Computed values

Q: What does rev-vdW-DF2 with spin-orbit coupling give for few-layer MoSe2 (N = 3) with AbA CaC AcA stacking order (stacking written from the bottom layer up, anion sites capitalized) (remark: not checked against measurements)?
A: The valence band maximum relative to the vacuum above (at Γ) is -5.246 eV, the share of the valence band maximum on layer 1 from the bottom is 27 %, the share of the valence band maximum on layer 2 from the bottom is 58 %, the share of the valence band maximum on layer 3 from the bottom is 16 %, the conduction band minimum relative to the vacuum above (at 0.56 of the way from Γ to K) is -4.259 eV and the share of the conduction band minimum on layer 1 from the bottom is 18 %.